First-principles data

At the transition-state theory on r²SCAN+rVV10 level, benzaldehyde adsorbed on bare W(110) (1.13 nm² cell) shows an Arrhenius activation energy of molecular desorption at 250 °C of 4.93 eV, a log10 of the pre-exponential for desorption of the adsorbed molecule without reaction, in s⁻¹, at 250 °C of 20.0, a log10 of the first-order rate constant for molecular desorption in s⁻¹ at 150 °C of -38.7, a log10 of the first-order rate constant for molecular desorption in s⁻¹ at 250 °C of -27.5, a log10 of the first-order rate constant for molecular desorption in s⁻¹ at 350 °C of -19.9 and a log10 of the first-order rate constant for molecular desorption in s⁻¹ at 450 °C of -14.4. At the transition-state theory on rev-vdW-DF2//r²SCAN+rVV10 level, dicarbonyl(methylcyclopentadienyl)(nitrosyl)molybdenum adsorbed on β-Si3N4(0001) slab carrying 6.0 OH and 6.0 NH surface groups per nm² (slab cell with a surface area of 1.50 nm²) (remark: not checked against measurements; the slab has a lower form) shows an Arrhenius activation energy of molecular desorption at 250 °C of 0.53 eV, a log10 of the first-order rate constant for molecular desorption in s⁻¹ at 150 °C of 11.4 and a log10 of the first-order rate constant for molecular desorption in s⁻¹ at 250 °C of 12.7. At the transition-state theory on rev-vdW-DF2//r²SCAN+rVV10 level, bis(ethylbenzene)molybdenum adsorbed on a full inhibitor layer of butylphosphonic acid (bound by BuPO3H2 + OH* → PC4H10O3* + H2O; 5.4 per nm²) on amorphous Al2O3 with 7.2 OH per nm² (1.11 nm² cell) (remark: not checked against measurements; crowded by its periodic images; one patch of a glass that a learned potential made; the reference layer relaxed to a lower form; the slab has a lower form; with estimated vibrations) shows an Arrhenius activation energy of molecular desorption at 250 °C of 0.59 eV, a log10 of the first-order rate constant for molecular desorption in s⁻¹ at 150 °C of 11.4 and a log10 of the first-order rate constant for molecular desorption in s⁻¹ at 250 °C of 12.8. At the transition-state theory on rev-vdW-DF2//r²SCAN+rVV10 level, dichlorodimethylsilane adsorbed on a-SiO2 (4.1 OH/nm²) (slab cell with a surface area of 1.45 nm²) (remark: not checked against measurements; one patch of a glass that a learned potential made; the slab has a lower form) shows an Arrhenius activation energy of molecular desorption at 250 °C of 0.64 eV, a log10 of the first-order rate constant for molecular desorption in s⁻¹ at 150 °C of 8.7, a log10 of the first-order rate constant for molecular desorption in s⁻¹ at 250 °C of 10.1, a log10 of the first-order rate constant for molecular desorption in s⁻¹ at 350 °C of 11.1 and a log10 of the first-order rate constant for molecular desorption in s⁻¹ at 450 °C of 11.8. According to transition-state theory on optB88-vdW//r²SCAN+rVV10, 1,2,4-triazole adsorbed on clean ruthenium (0001) surface (slab cell with a surface area of 1.01 nm²) (remark: not checked against measurements) has an Arrhenius activation energy of molecular desorption at 250 °C of 1.14 eV, a log10 of the first-order rate constant for molecular desorption in s⁻¹ at 150 °C of 4.6, a log10 of the first-order rate constant for molecular desorption in s⁻¹ at 250 °C of 7.2, a log10 of the first-order rate constant for molecular desorption in s⁻¹ at 350 °C of 8.9 and a log10 of the first-order rate constant for molecular desorption in s⁻¹ at 450 °C of 10.2.